Calculated properties

formula, symmetry, system, functional, remark, surface energy σ [J m-2]
SiAs4Se8, No. 216, (110) slab, r2SCAN+rVV10, perhaps lowered by a distortion, 0.27